First-principles data

[LAK on r2SCAN geometries] amorphous 3:2:1 indium-gallium-zinc oxide, In atom (bonded to 6 O; 3.77 Å from the defect) at an O vacancy holding one H (charge +1; as H on metal; the missing O was bonded to 1 In, 1 Ga and 1 Zn; nearest metals Ga at 1.8 Å, In at 2.1 Å, Zn at 2.3 Å, Ga at 3.1 Å and In at 3.7 Å) (remark: such values missed their lab check, which had only other elements; a learned potential made the glass): ¹¹⁵In nuclear quadrupole coupling constant (C_Q) = -100 MHz
[HSE06 on r2SCAN geometries] amorphous In2O3, In atom (bonded to 6 O; 2.48 Å from the defect) at interstitial H (charge -1; as a hydroxyl; nearest metals In at 2.5 Å, In at 2.6 Å, In at 2.7 Å, In at 2.8 Å and In at 2.9 Å) (remark: such values missed their lab check, which had only other elements; a learned potential made the glass; it may ionize in a larger cell; metals trap two of the electrons, and in HSE06 such forms are almost never as stable as charge +1; includes a lasting rearrangement of the glass): ¹¹⁵In nuclear quadrupole coupling constant (C_Q) = 139 MHz
[r2SCAN] amorphous ternary oxide containing indium and gallium in a mole ratio of 3 to 1, In atom (bonded to 7 O; to 6 O without the defect; 2.82 Å from the defect) at interstitial H (charge -1; as a hydroxyl; nearest metals In at 2.5 Å, In at 2.5 Å, In at 2.6 Å, In at 2.8 Å and In at 3.2 Å) (remark: such values missed their lab check, which had only other elements; a learned potential made the glass; metals trap two of the electrons, and in HSE06 such forms are almost never as stable as charge +1; includes a lasting rearrangement of the glass; the sign means little, as η is near 1): ¹¹⁵In nuclear quadrupole coupling constant (C_Q) = 119 MHz, EFG asymmetry parameter η = 0.93
[HSE06 on r2SCAN geometries] amorphous 10:1:1 indium-gallium-zinc oxide, In atom (bonded to 5 O; 3.18 Å from the defect) at an O vacancy holding one H (charge -1; as H on metal; the missing O was bonded to 4 In; nearest metals In at 1.7 Å, In at 1.9 Å, In at 2.6 Å, In at 2.6 Å and In at 4.0 Å) (remark: such values missed their lab check, which had only other elements; a learned potential made the glass; it may ionize in a larger cell; metals trap two of the electrons, and in HSE06 such forms are almost never as stable as charge +1): ¹¹⁵In nuclear quadrupole coupling constant (C_Q) = -161 MHz
[LAK on r2SCAN geometries] amorphous In-Ga-Zn oxide (In:Ga:Zn = 2:3:1), In atom (bonded to 5 O at 2.01 to 2.43 Å), defect-free, quenched sample 6 (remark: such values missed their lab check, which had only other elements; a learned potential made the glass; the sign means little, as η is near 1): ¹¹⁵In nuclear quadrupole coupling constant (C_Q) = -406 MHz
[r2SCAN with semicore states] amorphous In-Zn oxide (In:Zn = 2:1), In atom (bonded to 5 O at 2.08 to 2.15 Å), defect-free, quenched sample 7 (remark: such values missed their lab check, which had only other elements; a learned potential made the glass): ¹¹⁵In nuclear quadrupole coupling constant (C_Q) = 230 MHz
[r2SCAN with semicore states] amorphous In-Ga oxide (In:Ga = 1:2), In atom (bonded to 5 O at 2.07 to 2.23 Å), defect-free, quenched sample 4 (remark: such values missed their lab check, which had only other elements; a learned potential made the glass): ¹¹⁵In nuclear quadrupole coupling constant (C_Q) = -236 MHz
[r2SCAN with semicore states] amorphous ternary oxide containing indium and zinc in a mole ratio of 5 to 1, In atom (bonded to 6 O at 2.08 to 2.47 Å), defect-free, quenched sample 3 (remark: such values missed their lab check, which had only other elements; a learned potential made the glass): ¹¹⁵In nuclear quadrupole coupling constant (C_Q) = -201 MHz
[r2SCAN] amorphous ternary oxide containing indium and zinc in a mole ratio of 1 to 3, In atom (bonded to 5 O; 3.97 Å from the defect) at an O vacancy (charge +2; the missing O was bonded to 4 Zn; nearest metals Zn at 1.5 Å, Zn at 1.9 Å, Zn at 2.8 Å, Zn at 2.9 Å and Zn at 3.0 Å) (remark: such values missed their lab check, which had only other elements; a learned potential made the glass; includes a lasting rearrangement of the glass): ¹¹⁵In nuclear quadrupole coupling constant (C_Q) = 125 MHz, EFG asymmetry parameter η = 0.50
[HSE06 on r2SCAN geometries] amorphous ternary oxide containing indium and gallium in a mole ratio of 1 to 1, In atom (bonded to 6 O; to 7 O without the defect; 2.26 Å from the defect) at an O vacancy holding one H (charge +1; as H on metal; the missing O was bonded to 2 In and 2 Ga; nearest metals Ga at 1.6 Å, In at 2.2 Å, In at 2.3 Å, Ga at 2.6 Å and Ga at 3.6 Å) (remark: such values missed their lab check, which had only other elements; a learned potential made the glass): ¹¹⁵In nuclear quadrupole coupling constant (C_Q) = -99 MHz
[r2SCAN with semicore states] amorphous 2:1:2 indium-gallium-zinc oxide, In atom (bonded to 6 O at 2.14 to 2.20 Å), defect-free, quenched sample 5 (remark: such values missed their lab check, which had only other elements; a learned potential made the glass): ¹¹⁵In nuclear quadrupole coupling constant (C_Q) = 40 MHz
[HSE06 on r2SCAN geometries] amorphous 2:1:1 indium-gallium-zinc oxide, In atom (bonded to 4 O; to 5 O without the defect; 2.12 Å from the defect) at an O vacancy (charge 0; the missing O was bonded to 3 In and 1 Zn; nearest metals Zn at 1.5 Å, In at 2.1 Å, In at 2.1 Å, In at 2.6 Å and In at 3.5 Å) (remark: such values missed their lab check, which had only other elements; a learned potential made the glass; it may ionize in a larger cell): ¹¹⁵In nuclear quadrupole coupling constant (C_Q) = 244 MHz